Calculated properties

crystal, functional, remark, result
P6/mmm YCo5(10-10) on P4/mmm TiAlN2(001) [rock salt (100)], r²SCAN+rVV10, -, work of separation 3.17 J/m²; shortest distance across 1.97 Å; contact potential 3.24 eV
Co2FeAl(111) (Fm-3m) grown on Mn5Ge3(0001) (P63/mcm), r²SCAN+rVV10, -, work of separation 4.31 J/m²; shortest distance across 2.33 Å; contact potential 0.42 eV
Y3TaO7(110) (C2221) grown on PbS(111) (Fm-3m), r²SCAN+rVV10, -, work of separation 0.40 J/m²; shortest distance across 2.52 Å; interface dipole 0.30 eV
Zr3Te(110) (I-4) grown on Mg2GeO4(110) (Fd-3m), r²SCAN+rVV10, this method failed a lab check: work of separation, work of separation 3.32 J/m²